compound; space group; theory; result
tetragonal Cu₂InBS₄; I-4; r2SCAN shifted to the HSE06 gap; "ordinary index no at 589 nm (E ⊥ c) 2.85; refractive index for 589 nm light polarised parallel to the c-axis 2.88"
Ca3SiO4Cl2; P21/c; r2SCAN shifted to the HSE06 gap; "index of refraction for b-polarized light (589 nm) 1.69; a-axis refractive index at 589 nm 1.71; refractive index at 589 nm normal to the ab plane 1.71"